Computed values

We ran DFT (r2SCAN) on MgV3Ru4 (P4/mmm) and found that its average interband dielectric loss factor ε″ over the 800–2500 nm band is 39.